Randomly placed I atoms on Ta sites in Ta in Im-3m (6.0 per 100 lattice sites) was studied in r2SCAN on PBEsol geometries, where its rough proportion of the projected density of states (PDOS) at the Fermi energy due to tantalum equals 99 % and its rough proportion of the projected density of states (PDOS) at the Fermi energy due to iodine equals 1 %.
Randomly placed Ru atoms on Ti sites in titanium disilicide in Fddd (concentration 9% on the titanium sublattice, 2.9 per 100 sites overall) was studied in r2SCAN on PBEsol geometries, where its rough proportion of the projected density of states (PDOS) at the Fermi energy due to titanium equals 73 %, its rough proportion of the projected density of states (PDOS) at the Fermi energy due to silicon equals 17 % and its rough proportion of the projected density of states (PDOS) at the Fermi energy due to ruthenium equals 10 %.
Within r2SCAN on PBEsol geometries, randomly placed Cu atoms on Al sites in scandium trialuminide in Pm-3m (concentration 8% on the aluminum sublattice, 5.8 per 100 sites overall) is found to have a rough proportion of the projected density of states (PDOS) at the Fermi energy due to scandium of 68 %, a rough proportion of the projected density of states (PDOS) at the Fermi energy due to aluminum of 24 % and a rough proportion of the projected density of states (PDOS) at the Fermi energy due to copper of 8 %.
Randomly placed Ni atoms on Si sites in dinickel silicide in Pnma (starting from ferromagnetic order, with defects on 19% of silicon positions, or 6.2 out of 100 sites in the crystal) was studied in GGA-PBEsol, where its rough proportion of the projected density of states (PDOS) at the Fermi energy due to silicon equals 4 % and its rough proportion of the projected density of states (PDOS) at the Fermi energy due to nickel equals 96 %.